Task: estimate the r²SCAN+rVV10 result for Rb4ICl7 (space group Amm2) (remark: doubtful: the cell and its end members may not have kept one structure).
Answer: formation energy referenced to the I4/mmm phases of RbCl2 and RbI2 49.60 meV per atom

Task: estimate the MACE-MPA-0 (machine-learned potential) result for Rb4I7Cl (space group Amm2) (remark: doubtful: the cell and its end members may not have kept one structure).
Answer: formation energy referenced to the I4/mmm phases of RbCl2 and RbI2 13.10 meV per atom

Q: What does r²SCAN give for RbICl (space group Cmcm) (remark: doubtful: the cell and its end members may not have kept one structure)?
A: The formation energy referenced to the I4/mmm phases of RbCl2 and RbI2 is -14.56 meV per atom.